- methylated a-SiO₂ representing SiOCH, with surface densities of 2.8 nm⁻² for Si-CH₃ and 1.4 nm⁻² for OH, reaction ethanedithiol → C2H5S2* + H* (by S-H scission, opening one of the surface's Si-O bonds; ethanedithiol = 1,2-ethanedithiol), 1.45 nm² cell, gas at 10 Pa: transition-state theory on ωB97M-V//r2SCAN+rVV10 (remark: r2SCAN+rVV10 missed its lab check on sticking probabilities; one patch of a glass that a learned potential made; the slab may have a lower form) Arrhenius activation energy of the surface reaction starting from the adsorbed state at 250 °C 1.55 eV, log10 of the first-order rate constant for reaction of the adsorbed species, in s⁻¹, at 250 °C -3.1, decadic logarithm of the reverse reaction rate constant, k in s⁻¹, at 250 °C 2.7, log10 of the one-way (forward) rate per site in s⁻¹ at 250 °C, with no reverse reaction -8.4
- clean ruthenium (0001) surface, reaction Ru(EtCp)2 → C14H17Ru* + H* (by C-H scission; Ru(EtCp)2 = bis(ethylcyclopentadienyl)ruthenium) at a full inhibitor layer of iodoethane (bound by EtI → C2H4* + I* + ½ H2; 2.5 per nm²), less one molecule per cell,, 1.57 nm² cell, gas at 10 Pa: transition-state theory on rev-vdW-DF2//r2SCAN+rVV10 (remark: not checked against measurements; with estimated vibrations) Arrhenius activation energy of the surface reaction starting from the adsorbed state at 250 °C 0.24 eV, log10 of the first-order rate constant for reaction of the adsorbed species, in s⁻¹, at 250 °C 10.8, decadic logarithm of the reverse reaction rate constant, k in s⁻¹, at 250 °C 6.1, log10 of the reaction probability per impingement at T = 250 °C 0.0